crystal  symmetry  case  functional  result
chalcopyrite silver aluminum selenide  No. 122  +2% uniaxial strain along [001]  PBEsol  strain energy 0.920 meV per atom; tension-positive uniaxial stress 0.630 GPa
Sr2ZrTiO6  No. 12  -1.6% biaxial strain in the (001) plane  rigid-ion Morse (force field)  strain energy 6.752 meV per atom; avg. in-plane stress (+ = tension) -5.206 GPa
cubic dicalcium germanide  -  +1.5% biaxial strain in the (001) plane  r2SCAN  strain energy 3.795 meV per atom; avg. in-plane stress (+ = tension) 1.397 GPa
C  Fd-3m  +2.25% shear strain between [001] and [110]  PET-OMAD-S (machine-learned potential)  strain energy 4.675 meV per atom; shear stress τ 12.07 GPa